Computed values

| Compound | Space group | Functional | Result |
|---|---|---|---|
| Na4MgNi4O10 | P1 | r²SCAN+U | μ_0M_s 0.12 T |
| Au₆CuGe | #139 | r2SCAN meta-GGA | CIELAB lightness L* 84; a* value 0.00; CIE b* 8; metric chroma C*ab 8 |
| VNbAg₂S₄ | #187 | r2SCAN meta-GGA | d ln M/d ln V 3.95; bulk modulus of elasticity 76.6 GPa |
| AlGaK₂Te₄ | #82 | r²SCAN+rVV10 | Al–Te nearest-neighbor distance 2.61 Å; Ga–Te nearest-neighbor distance 2.62 Å; K–Te nearest-neighbor distance 3.45 Å |
| Pt2SnSe3 | P-3m1 | r2SCAN meta-GGA | mean imaginary part of the interband dielectric function from 800 to 2500 nm 32 |
| BaMn3Ti18O38 | P-1 | r²SCAN+U shifted to the HSE06 gap | zero-frequency electronic refractive index 2.53; high-frequency dielectric constant 6.40; n(589 nm) 2.20; long-wavelength birefringence 0.288; refractive-index anisotropy at 589 nm 0.359; energy at which direct absorption first reaches 1 per micrometre 1.13 eV |
| alpha-Zr₂O₉P₂ | #12 | r²SCAN shifted to the HSE06 gap | n(589 nm) at 61° from the a axis 1.77; index of refraction at 589 nm for light polarized 19° from the c-axis 1.78; b-axis refractive index at 589 nm 1.79 |
| BaPb₂C₂O₆F₂ | #166 | r²SCAN+rVV10 shifted to the HSE06 gap | zero-frequency electronic refractive index 1.91; high-frequency dielectric constant 3.65; n(589 nm) 1.95; long-wavelength birefringence 0.176; refractive-index anisotropy at 589 nm 0.195; νd 32 |